DFT results

Formula & Space group & Functional & Formation energy from the elements [eV per atom] & observed \\
\hline
LuOCl & No. 129 & DFT (r2SCAN) & -3.32 & LuOCl (phase not stated): formation enthalpy -227 kcal/mol, or -3.28 eV/atom (298 K) \\
KBiTi2O6 & No. 38 & r²SCAN+rVV10 & -2.73 & - \\
Mg3MoO6 & No. 146 & DFT (r2SCAN) & -2.64 & - \\
LiLaAu2O5 & P1 & DFT (r2SCAN) & -1.53 & - \\
Tl2PdCl4 & P4/mmm & r²SCAN+rVV10 & -1.02 & - \\
Ba2LaBiO6 & No. 87 & DFT (r2SCAN) & -2.60 & - \\
NbNI & No. 129 & r²SCAN+D4 & -0.81 & - \\
Hg2Fe3O2F7 & C2/m & PBE+U & -2.06 & - \\
Lu2Pt3Au3 & No. 166 & DFT (r2SCAN) & -0.86 & - \\
MnFe2O4 & Cm & r²SCAN+U & -1.78 & MnFe2O4 (cubic, Fd-3m): formation enthalpy -1228.8 kJ/mol (298 K) \\
Rb2CoPdF6 & No. 123 & r²SCAN+U & -2.41 & - \\
FeVWO7 & No. 146 & r²SCAN+U & -2.07 & - \\
BaSrI4 & No. 10 & HSEsol & -1.92 & - \\
EuGd2Se4 & No. 122 & DFT (PBE) & -1.95 & - \\
Gd3NCl6 & No. 2 & r²SCAN+rVV10 & -2.53 & - \\
Hf2In3C & No. 194 & DFT (r2SCAN) & -0.45 & - \\